Calculations on gaseous Cr(CO)2⁺ (sextet, cation of: dicarbonylchromium) with ωB97X-D3(BJ) yield a Cr(center)–C(ligand) distance of 2.186 Å and a bond angle ∠(C–Cr–C) of 180 deg.
With ωB97X-D3(BJ), we obtain for gaseous Cr(CO)4⁺ (sextet, cation of: tetracarbonylchromium) (remark: a ground state's spin is unsure) a Cr(center)–C(ligand) distance of 2.180 Å, a smallest C–Cr–C bond angle of 109 deg and a maximum bond angle θ(C-Cr-C) of 110 deg.
With PBE0-D3(BJ), we obtain for gaseous Cr(C6H6)2 a coordination bond length Cr-C, central atom to ligand of 2.125 Å, an intrinsic atomic orbital (IAO) charge of the central Cr atom of 0.62 e and a QTAIM charge on the central Cr of 0.99 e.